Calculated properties

HSE12s run on rhombohedral ScCdAlO4 [R3m] finished: theoretical minimum direct band gap = 3.996 eV
DFT (r2SCAN) run on cubic ordered Na0.5K0.5In0.5Ga0.5F3 [F-43m] finished: atomic volume = 14.3 Å³/atom
WC run on Pt3AuInSn [P3m1] finished: density of states within about 0.2 eV of the Fermi energy = 0.416 states/eV per atom
DFT-PBEsol run on monoclinic CuAg2O [C2/m] finished: density of states within about 0.4 eV of the Fermi energy = 0.302 states/eV per atom, modulus of rigidity (Hill average) = 34.14 GPa, Hill-averaged Young's modulus = 94.02 GPa, highest Γ-point phonon frequency of the simulation cell = 425.8 cm^-1, ΔE_mix vs. P-31m Ag3O and P-31m Cu3O = 8.124 meV/atom, Poisson's ratio from the Hill-averaged bulk and shear moduli = 0.377
hybrid DFT (HSE06) run on monoclinic IrRu [C2/m] finished: formation energy per atom = -0.02 eV per atom
hybrid DFT (HSE06) run on tetragonal Cs2AuCdI [P4/nmm], at 8 GPa finished: atomic volume = 31.4 Å³/atom
r2SCAN+D3(BJ)-ATM run on tetragonal Sr2GeO4 [I4/mmm], +2% biaxial strain in the (001) plane finished: lowest zone-centre optic mode frequency (negative when imaginary) = 125.4 cm^-1, average electronic part of the relative permittivity = 3.751, mean long-wavelength refractive index = 1.937, birefringence Δn (ne − no) = -0.011
DFT (r2SCAN) run on tetragonal Rb3AuI2 [I4/mmm] finished: effective mass of electrons = 0.61 m0